First-principles data

OH-terminated amorphous SiO2 (4.1 OH nm⁻²), reaction O-H* + O-InCl2* → (O)2InCl* + HCl (later ligand exchange; following O-H* + InCl3 → O-InCl2* + HCl; the grafted In is bonded to one O and one OH of the surface), 1.45 nm² cell
functional: HSE06-D3(BJ)//r2SCAN+rVV10
remark: one patch of a glass that a learned potential made; the saddle may be that of another motion
calculated gap of the thin slab with its surface states (at the transition state): 6.05 eV

H/Si(110) at a coverage of one H on every top-layer Si atom, etch step (*Si)(*SiH)SiCl2 + HCl(g) → (*SiH)SiCl3 + *SiH (HCl breaking the Si-Si back bond; once the site has reacted with 1 HCl), 1.25 nm² cell
functional: HSE06-D3(BJ)//r2SCAN+rVV10
remark: its k-points omit Γ, so the gap may be too wide; the group breaks off before the etchant binds
calculated gap of the thin slab with its surface states (at the transition state): 1.17 eV